Computed values

vdW-DF-cx predicts that 3R-NbS2 (R3m) has an average DOS within approximately ±0.2 eV of the Fermi level of 0.874 states/eV per atom, a mean Fermi velocity ⟨v_F⟩ of 2.490 10⁵ m/s, a Drude plasma energy ħω_p averaged over directions of 3.222 eV, a basal-plane Drude plasma energy ħω_p of 3.664 eV, a c-axis unscreened plasma energy of 2.071 eV and a direction-averaged ρλ of 14.29 10⁻¹⁶ Ω m².
PET-MAD-S 1.6+D3(BJ) (machine-learned potential) gives Li6NbAsO8 (P2, no. 3) a volume per atom of 8.6 Å^3/atom.
DFT-PBE predicts that PtPdGeSi (P21/m, no. 11) ((001) in-plane biaxial strain of -1%) has a unit-cell parameter a of 5.686 Å, a unit cell dimension b of 3.577 Å, a length of lattice vector c of 6.246 Å, a mass per unit volume of 10.52 g/cm3, an average nearest-neighbour interatomic distance of 2.463 Å and a distance from germanium to the closest atom in its first coordination shell of 2.546 Å.
PET-OMat-S (machine-learned potential) gives HfCrC2 (P4/mmm) (remark: not the ground state) a volume per atom of 10.9 Å^3/atom.
DFT-PBE gives cubic cesium lead tribromide (Pm-3m, no. 221) (+3% strain applied along the [110] axis) a calculated E_g of 1.46 eV.
DFT-PBEsol gives CaSrSn2O6 (Amm2) an energy relative to the P4/mmm phase of -9.60 meV per atom.
DFT (r2SCAN) gives CeB3C3 (R3m, no. 160) (remark: doubtful) a volume per atom of 9.8 Å^3/atom.
HSE06@PBE gives KLiTa2O6 (R3, no. 146) ((0001) in-plane biaxial strain of +1.2%) a calculated minimum direct band gap of 4.452 eV.